{"compound": "pair of neutral Ga and Lu atoms in vacuum", "system": "lowest-energy state found, separate α and β spatial orbitals", "method": "scalar-relativistic ωB97M-V", "remark": "unlike r2SCAN's", "net number of unpaired electrons at 0.9 Å": 0.00, "net number of unpaired electrons at 1.5 Å": 0.00}
{"compound": "pair of neutral F and Hf atoms in vacuum", "system": "lowest-energy state found, separate α and β spatial orbitals", "method": "scalar-relativistic PBE0", "remark": "unlike r2SCAN's", "net number of unpaired electrons at 0.8 Å": 3}
{"compound": "pair of neutral He and Hg atoms in vacuum", "system": "lowest-energy state found, separate α and β spatial orbitals", "method": "scalar-relativistic r2SCAN", "net number of unpaired electrons at 0.8 Å": 0.00, "net number of unpaired electrons at 0.9 Å": 0.00, "net number of unpaired electrons at 1 Å": 0.00, "net number of unpaired electrons at 1.1 Å": 0.00, "net number of unpaired electrons at 1.2 Å": 0.00, "net number of unpaired electrons at 1.3 Å": 0.00}
{"compound": "pair of neutral Ne and Xe atoms in vacuum", "system": "lowest-energy state found, separate α and β spatial orbitals", "method": "scalar-relativistic MP2", "remark": "unlike r2SCAN's", "net number of unpaired electrons at 0.2 Å": 0.00}
{"compound": "pair of neutral Sc and Rb atoms in vacuum", "system": "lowest-energy state found, separate α and β spatial orbitals", "method": "scalar-relativistic Hartree-Fock", "remark": "unlike r2SCAN's", "net number of unpaired electrons at 1.2 Å": 2}
{"compound": "pair of neutral Br and Au atoms in vacuum", "system": "lowest-energy state found, separate α and β spatial orbitals", "method": "scalar-relativistic PBE0", "remark": "unlike r2SCAN's", "net number of unpaired electrons at 0.35 Å": 2}
{"compound": "pair of neutral Ru and Pb atoms in vacuum", "system": "lowest-energy state found, separate α and β spatial orbitals", "method": "scalar-relativistic r2SCAN", "net number of unpaired electrons at 1.8 Å": 2, "net number of unpaired electrons at 2 Å": 2, "net number of unpaired electrons at 2.2 Å": 2}
{"compound": "pair of neutral O and W atoms in vacuum", "system": "lowest-energy state found, separate α and β spatial orbitals", "method": "scalar-relativistic ωB97M-V", "remark": "unlike r2SCAN's", "net number of unpaired electrons at 1 Å": 2, "net number of unpaired electrons at 1.1 Å": 2, "net number of unpaired electrons at 1.2 Å": 2, "net number of unpaired electrons at 1.3 Å": 2, "net number of unpaired electrons at 1.4 Å": 2, "net number of unpaired electrons at 1.5 Å": 2}
{"compound": "pair of neutral N and Cl atoms in vacuum", "system": "lowest-energy state found, separate α and β spatial orbitals", "method": "scalar-relativistic r2SCAN", "net number of unpaired electrons at 0.35 Å": 0.00, "net number of unpaired electrons at 0.4 Å": 0.00, "net number of unpaired electrons at 0.45 Å": 0.00, "net number of unpaired electrons at 0.5 Å": 0.00, "net number of unpaired electrons at 0.6 Å": 2, "net number of unpaired electrons at 0.7 Å": 2}
{"compound": "pair of neutral N and Fe atoms in vacuum", "system": "lowest-energy state found, separate α and β spatial orbitals", "method": "scalar-relativistic r2SCAN", "net number of unpaired electrons at 0.4 Å": 3, "net number of unpaired electrons at 0.45 Å": 3, "net number of unpaired electrons at 0.5 Å": 3, "net number of unpaired electrons at 0.6 Å": 1, "net number of unpaired electrons at 0.7 Å": 1, "net number of unpaired electrons at 0.8 Å": 1}
{"compound": "pair of neutral Al and Se atoms in vacuum", "system": "lowest-energy state found, separate α and β spatial orbitals", "method": "scalar-relativistic r2SCAN", "net number of unpaired electrons at 2 Å": 1}
{"compound": "pair of neutral Tc and Sb atoms in vacuum", "system": "lowest-energy state found, separate α and β spatial orbitals", "method": "scalar-relativistic MP2", "remark": "unlike r2SCAN's", "net number of unpaired electrons at 1.1 Å": 0.00, "net number of unpaired electrons at 1.2 Å": 0.00, "net number of unpaired electrons at 1.8 Å": 0.00, "net number of unpaired electrons at 2 Å": 0.00, "net number of unpaired electrons at 2.2 Å": 0.00, "net number of unpaired electrons at 2.4 Å": 2}
{"compound": "an isolated pair of neutral Cu and Ru atoms", "system": "lowest electronic state found, spin-unrestricted", "method": "scalar-relativistic Hartree-Fock", "remark": "unlike r2SCAN's", "net number of unpaired electrons at 1.5 Å": 3}
{"compound": "an isolated pair of neutral Be and Ni atoms", "system": "lowest electronic state found, spin-unrestricted", "method": "scalar-relativistic ωB97M-V", "remark": "unlike r2SCAN's", "net number of unpaired electrons at 0.2 Å": 0.00, "net number of unpaired electrons at 0.25 Å": 0.00, "net number of unpaired electrons at 0.3 Å": 0.00, "net number of unpaired electrons at 0.35 Å": 0.00, "net number of unpaired electrons at 0.4 Å": 0.00, "net number of unpaired electrons at 0.45 Å": 0.00}
{"compound": "pair of neutral Li and Re atoms in vacuum", "system": "lowest-energy state found, separate α and β spatial orbitals", "method": "scalar-relativistic Hartree-Fock", "remark": "unlike r2SCAN's", "net number of unpaired electrons at 0.3 Å": 2, "net number of unpaired electrons at 0.35 Å": 2, "net number of unpaired electrons at 0.4 Å": 2, "net number of unpaired electrons at 0.45 Å": 2, "net number of unpaired electrons at 0.7 Å": 2, "net number of unpaired electrons at 0.8 Å": 2}
{"compound": "pair of neutral Ar and Zr atoms in vacuum", "system": "lowest-energy state found, separate α and β spatial orbitals", "method": "scalar-relativistic r2SCAN", "remark": "spin-contaminated, so the true ground state's may differ", "net number of unpaired electrons at 0.35 Å": 2, "net number of unpaired electrons at 1.2 Å": 0.00, "net number of unpaired electrons at 1.3 Å": 0.00, "net number of unpaired electrons at 1.4 Å": 0.00, "net number of unpaired electrons at 1.5 Å": 0.00, "net number of unpaired electrons at 1.6 Å": 2}
{"compound": "pair of neutral Sr and Pd atoms in vacuum", "system": "lowest-energy state found, separate α and β spatial orbitals", "method": "scalar-relativistic r2SCAN", "net number of unpaired electrons at 0.8 Å": 0.00, "net number of unpaired electrons at 0.9 Å": 0.00, "net number of unpaired electrons at 1 Å": 0.00, "net number of unpaired electrons at 1.1 Å": 0.00, "net number of unpaired electrons at 1.2 Å": 0.00, "net number of unpaired electrons at 1.3 Å": 0.00}
{"compound": "pair of neutral Li and Mo atoms in vacuum", "system": "lowest-energy state found, separate α and β spatial orbitals", "method": "scalar-relativistic CCSD(T)", "remark": "unlike r2SCAN's", "net number of unpaired electrons at 0.5 Å": 1, "net number of unpaired electrons at 1.1 Å": 1, "net number of unpaired electrons at 1.2 Å": 1, "net number of unpaired electrons at 1.3 Å": 1, "net number of unpaired electrons at 1.4 Å": 1}
{"compound": "pair of neutral Os and Pb atoms in vacuum", "system": "lowest-energy state found, separate α and β spatial orbitals", "method": "scalar-relativistic r2SCAN", "remark": "spin-contaminated, so the true ground state's may differ", "net number of unpaired electrons at 0.45 Å": 2, "net number of unpaired electrons at 2.4 Å": 2}
{"compound": "pair of neutral Cr and Fe atoms in vacuum", "system": "lowest-energy state found, separate α and β spatial orbitals", "method": "scalar-relativistic r2SCAN", "remark": "spin-contaminated, so the true ground state's may differ", "net number of unpaired electrons at 0.25 Å": 0.00, "net number of unpaired electrons at 0.3 Å": 0.00, "net number of unpaired electrons at 1.6 Å": 2, "net number of unpaired electrons at 1.8 Å": 2, "net number of unpaired electrons at 2 Å": 2}
{"compound": "an isolated pair of neutral Co and Tl atoms", "system": "lowest electronic state found, spin-unrestricted", "method": "scalar-relativistic ωB97M-V", "remark": "unlike r2SCAN's", "net number of unpaired electrons at 0.4 Å": 0.00, "net number of unpaired electrons at 0.8 Å": 0.00}
{"compound": "pair of neutral O and Cd atoms in vacuum", "system": "lowest-energy state found, separate α and β spatial orbitals", "method": "scalar-relativistic LDA", "remark": "unlike r2SCAN's", "net number of unpaired electrons at 2 Å": 0.00}
{"compound": "pair of neutral B and Cd atoms in vacuum", "system": "lowest-energy state found, separate α and β spatial orbitals", "method": "scalar-relativistic r2SCAN", "net number of unpaired electrons at 0.4 Å": 1, "net number of unpaired electrons at 0.45 Å": 1, "net number of unpaired electrons at 0.5 Å": 3, "net number of unpaired electrons at 0.6 Å": 1, "net number of unpaired electrons at 0.7 Å": 1, "net number of unpaired electrons at 0.8 Å": 1}
{"compound": "an isolated pair of neutral B and Ar atoms", "system": "lowest electronic state found, spin-unrestricted", "method": "scalar-relativistic r2SCAN", "net number of unpaired electrons at 1.3 Å": 1, "net number of unpaired electrons at 1.4 Å": 1, "net number of unpaired electrons at 1.5 Å": 1, "net number of unpaired electrons at 1.6 Å": 1, "net number of unpaired electrons at 1.8 Å": 1, "net number of unpaired electrons at 2 Å": 1}